Crystal  Case  Functional  Remark  N 1s binding energy shift from the defect-free crystal in the initial-state approximation, for one atom 3.6 Å from the defect centre (highest value of 3 site types at this distance) [eV]  Initial-state shift in Si 2p core-electron binding energy (ΔCEBE) from its perfect-crystal value, for a single atom 3.8 Å from the defect center [eV]  Initial-state shift in N 1s core-electron binding energy (ΔCEBE) from its perfect-crystal value, for a single atom 4.4 Å from the defect center [eV]  Nitrogen 1s initial-state core-level shift (CLS) in binding energy with respect to the pristine crystal, for the one atom with the lower value among 2 inequivalent types 5.0 Å from the center of the defect [eV]  Initial-state ΔE_B(N 1s) w.r.t. perfect crystal (one atom at r = 5.0 Å from defect center, higher-valued of 2 site types at this r) [eV]
beta-Si3N4  Ge–P defect pair (Ge_{Si}–P_{Si}), q = -1  r²SCAN  such values missed their lab check  -0.24  -0.31  -0.75  -0.86  -0.73